We ran TPSS on the beryllium zinc selenide Be2ZnSe3 (space group Cc) and found that its calculated Eg^dir is 3.026 eV.
We ran GLLB-SC on GeSSe (space group I212121) (remark: doubtful) and found that its hole effective mass (harmonic mean over directions) is 0.635 m₀.
When Pb3Ti2O5F4 (space group I4/mmm) (pressurized to 8 GPa) is calculated with GGA-PBEsol, the electron effective mass m* is 0.60 m₀.
We ran MACE-MPA-0 (machine-learned potential) on the lithium scandium niobium oxide LiSc2NbO6 (space group R3) and found that its E_form is -3.14 eV/atom.